DFT results

formula  case  functional  remark  result
SiO2 layer on the (001) surface of silicon  Si atom (bonded to 1 H at 1.45 Å, 1 O at 1.66 Å and 2 Si at 2.34 to 2.36 Å; bonded to the added H; 0.7 Å into the Si from the interface) at a regular Si-Si bond with added 2 H (charge 0; 1.2 Å into the amorphous SiO2 from the interface) in a stack  PBEsol ΔSCF on HSE06 geometries  atoms' shifts narrowly missed their lab check; one small model of the interface; the frozen core made Si's shifts 12% too large in test molecules  ΔE_B(Si 2p) relative to the same atom in the defect-free system -0.09 eV; initial-state term of ΔE_B(Si 2p) relative to the same atom in the defect-free model -0.22 eV; core-hole screening contribution to the Si 2p shift with respect to the same atom in the absence of the defect 0.13 eV
SiO2 film on Si3N4  Si atom (bonded to 2 O at 1.63 to 1.66 Å, 1 N at 1.72 Å and 1 Si at 2.30 Å; 1.4 Å from the defect's centre; 0.5 Å into the amorphous SiO2 from the interface) at an O vacancy (charge 0; 0.2 Å into the amorphous SiO2 from the interface) in a stack  r2SCAN ΔSCF on HSE06 geometries  atoms' shifts narrowly missed their lab check; one small model of the interface; the frozen core made Si's shifts 12% too large in test molecules; includes this model's interface dipole  Si 2p chemical shift from the average binding energy in the bulk-like region of the amorphous Si3N4 in the absence of the defect 0.27 eV
Si3N4 layer on the (001) surface of silicon  Si atom (bonded to 3 Si at 2.35 to 2.41 Å; 2.1 Å from the defect's centre; 5.1 Å into the Si from the interface) at a Si vacancy (charge -1; spin moment 1 μB; 3.8 Å into the Si from the interface) in a stack  r2SCAN ΔSCF on HSE06 geometries  atoms' shifts narrowly missed their lab check; one small model of the interface; the mean of any spin-split line; atoms move off their sites; the frozen core made Si's shifts 12% too large in test molecules  ΔE_B(Si 2p) relative to the same atom in the defect-free system -1.00 eV
4H-SiC(1-100)/SiO2 interface structure  Si atom (bonded to 4 O at 1.58 to 1.81 Å; 3.9 Å from the defect's centre; 3.0 Å into the amorphous SiO2 from the interface) at an O vacancy (charge +1; spin moment 1 μB; 4.6 Å into the amorphous SiO2 from the interface) in a stack  PBEsol ΔSCF on HSE06 geometries  atoms' shifts narrowly missed their lab check; one small model of the interface; the mean of any spin-split line; atoms move off their sites; the frozen core made Si's shifts 12% too large in test molecules; includes this model's interface dipole; not converged with the cell's size  Si 2p BE shift (reference: mean peak position inside defect-free 4H-SiC) 3.31 eV